Task: estimate the DFT-HSE06 result for an oxygen vacancy near the a-SiO₂/β-Ga₂O₃(010) interface (3.7 Å into the β-Ga₂O₃ layer from interface 1, site with 3 gallium neighbours) (remark: one site in one model; this method missed its lab check).
Answer: isotropic Ga-69 hyperfine coupling of the atom with the most spin (charge state +1) 2483.2 MHz

Q: What does DFT-HSE06 give for an N vacancy with added F near the interface of Al2SiO5 on GaN(0001) (1.5 Å into the GaN from interface 1, the Ga face, (0001), of GaN against Al2SiO5) (remark: one site in one model; this method missed its lab check)?
A: The isotropic Ga-69 hyperfine coupling of the atom with the most spin (charge state +1) is 788.9 MHz.